First-principles data

InGaZnO₄ quenched into the amorphous state at 3 K ps⁻¹, O atom (bonded to 2 In and 1 Ga; 3.29 Å from the defect) at interstitial H (charge -1; as a hydroxyl; nearest metals Ga at 2.3 Å, Ga at 2.5 Å, In at 2.7 Å, In at 2.9 Å and Ga at 2.9 Å) by LAK on r2SCAN geometries (remark: such values missed their lab check; a learned potential made the glass; it may ionize in a larger cell; metals trap two of the electrons, and in HSE06 such forms are almost never as stable as charge +1; includes a lasting rearrangement of the glass) → nuclear quadrupole coupling constant C_Q of ¹⁷O 4.35 MHz